Q: What does HSE06-D3(BJ)//r2SCAN+rVV10 give for the reaction In-O-H* + Zr(NMe2)4 → In-O-Zr(NMe2)3* + HNMe2 (next cycle's ligand exchange; following O-H* + InMe3 → O-InMe2* + CH4 and then O-InMe2* + H2O → O-InMe(OH)* + CH4 and then O-InMe(OH)* + H2O → O-In(OH)2* + CH4; the grafted In is bonded to one O and one OH of the surface) on hydroxylated α-cristobalite SiO2(101) (single silanols, 4.9 OH/nm²) (A_cell = 1.63 nm²) (remark: the starting surface has a lower form)?
A: The lowest unoccupied orbital energy of the slab on the vacuum scale after the step, once any gaseous product has left is -1.22 eV.